compound & method & remark & result \\
\hline
lone Mn atom adsorbed on Cu(110) with both in-plane lattice constants expanded by 1.5% & transition-state theory on RPBE with r²SCAN+rVV10's prefactor & not checked against measurements; the prefactor is assumed, and may be tenfold off & rate per path of exchange with a surface atom (25 °C) 6.6e+09 s⁻¹; rate per path of exchange with a surface atom (100 °C) 2e+10 s⁻¹; rate per path of exchange with a surface atom (250 °C) 7.4e+10 s⁻¹ \\
Ga adatom on Ir(100) & transition-state theory on r²SCAN+rVV10 & this method missed its lab check on barriers; the prefactor is assumed, and may be tenfold off & rate per path of exchange with a surface atom (25 °C) 5.6e-13 s⁻¹; rate per path of exchange with a surface atom (100 °C) 6.1e-08 s⁻¹; rate per path of exchange with a surface atom (250 °C) 0.034 s⁻¹; rate per path of exchange with a surface atom (400 °C) 52 s⁻¹ \\
a single Ni adatom on Nb(100) & transition-state theory on r²SCAN+rVV10 & this method missed its lab check on barriers; the prefactor is assumed, and may be tenfold off & rate per path of exchange with a surface atom (25 °C) 2.3e-08 s⁻¹; rate per path of exchange with a surface atom (100 °C) 0.00024 s⁻¹; rate per path of exchange with a surface atom (250 °C) 9.1 s⁻¹; rate per path of exchange with a surface atom (400 °C) 3200 s⁻¹ \\
Re adatom on W(100) & transition-state theory on RPBE with r²SCAN+rVV10's prefactor & the same calculation in r2SCAN+rVV10 missed its lab check on barriers; the prefactor is assumed, and may be tenfold off & rate per path of exchange with a surface atom (25 °C) 3.5e-22 s⁻¹; rate per path of exchange with a surface atom (100 °C) 2.3e-15 s⁻¹; rate per path of exchange with a surface atom (250 °C) 1.4e-07 s⁻¹; rate per path of exchange with a surface atom (400 °C) 0.0028 s⁻¹ \\
a single W adatom on Ta(110) with Mo in a quarter of its top layer & transition-state theory on PBEsol with r²SCAN+rVV10's prefactor & not checked against measurements; the added element's arrangement is assumed; the prefactor is assumed, and may be tenfold off & rate per path of exchange with a surface atom (25 °C) 3.5e-19 s⁻¹; rate per path of exchange with a surface atom (100 °C) 5.5e-13 s⁻¹; rate per path of exchange with a surface atom (250 °C) 6.3e-06 s⁻¹; rate per path of exchange with a surface atom (400 °C) 0.051 s⁻¹ \\
Cu adatom on Ag(110) & transition-state theory on PBEsol with r²SCAN+rVV10's prefactor & the same calculation in r2SCAN+rVV10 missed its lab check on barriers; the prefactor is assumed, and may be tenfold off & rate per path of exchange with a surface atom (25 °C) 6.1e+06 s⁻¹; rate per path of exchange with a surface atom (100 °C) 8e+07 s⁻¹; rate per path of exchange with a surface atom (250 °C) 1.5e+09 s⁻¹; rate per path of exchange with a surface atom (400 °C) 7.7e+09 s⁻¹ \\
Ag adatom on Au(100) & transition-state theory on PBEsol with r²SCAN+rVV10's prefactor & the same calculation in r2SCAN+rVV10 missed its lab check on barriers; the prefactor is assumed, and may be tenfold off & rate per path of exchange with a surface atom (25 °C) 14000 s⁻¹; rate per path of exchange with a surface atom (100 °C) 650000 s⁻¹; rate per path of exchange with a surface atom (250 °C) 5.1e+07 s⁻¹; rate per path of exchange with a surface atom (400 °C) 5.8e+08 s⁻¹ \\
Pt adatom on Mo(211) & transition-state theory on r²SCAN+rVV10 & this method missed its lab check on barriers; the slab's magnetism may be an artefact; the prefactor is assumed, and may be tenfold off & rate per path of exchange with a surface atom (25 °C) 1.1e-13 s⁻¹; rate per path of exchange with a surface atom (100 °C) 1.2e-08 s⁻¹; rate per path of exchange with a surface atom (250 °C) 0.0069 s⁻¹; rate per path of exchange with a surface atom (400 °C) 10 s⁻¹ \\
Mg adatom on Al(110) & transition-state theory on PBEsol with r²SCAN+rVV10's prefactor & the same calculation in r2SCAN+rVV10 missed its lab check on barriers; the prefactor is assumed, and may be tenfold off & rate per path of exchange with a surface atom (25 °C) 8.2e+07 s⁻¹; rate per path of exchange with a surface atom (100 °C) 7.1e+08 s⁻¹; rate per path of exchange with a surface atom (250 °C) 8.2e+09 s⁻¹; rate per path of exchange with a surface atom (400 °C) 3.2e+10 s⁻¹ \\